* vanadium(III) oxide chloride (VOCl), isolated sheet: GGA-PBEsol work function φ 5.26 eV
* vanadium disulfide (VS2), isolated sheet, uniaxially strained in-plane by +3%, normal to a shortest lattice vector, remaining dimensions unchanged: r2SCAN meta-GGA work function φ 5.67 eV
* ReWS3Se, isolated sheet: DFT-LDA (remark: doubtful) work function φ 4.68 eV
* Nb3Br8, sheet: r2SCAN meta-GGA work function φ 4.35 eV
* Ti4S4Te3Se, sheet, +2.4% biaxial strain in its plane: DFT-LDA work function φ 5.05 eV
* AlGaMnS4, isolated sheet, in-plane uniaxial ε = +3%, ⊥ shortest lattice translation: GGA-PBE (remark: doubtful) work function φ 3.70 eV
* TiSSe, isolated sheet: GGA-PBEsol (remark: doubtful) work function φ 5.49 eV
* titanium(III) oxychloride (TiOCl), isolated sheet: AM05 work function φ 5.01 eV